Ru in P63/mmc, No. 194, randomly placed Co atoms on Ru sites, defect-to-lattice-site ratio 12.0:100, initial spin moments aligned parallel, no thermal displacements, directional average, majority and minority spin channels as parallel resistors by LDA + Kubo-Greenwood on PBEsol geometries (remark: spin mixing could raise it; functionals differ widely on it) => ρ_res 10.5 μΩ cm, specific residual resistivity of the defects ρ_0/c 0.88 μΩ cm per % of sites
Mo in Im-3m, No. 229, randomly placed F atoms on Mo sites, c = 6.0/100 per lattice site, no phonons, direction-averaged by LDA + Kubo-Greenwood on PBEsol geometries (remark: many defects may have changed form on relaxing) => ρ_res 48.3 μΩ cm, specific residual resistivity of the defects ρ_0/c 8.0 μΩ cm per % of sites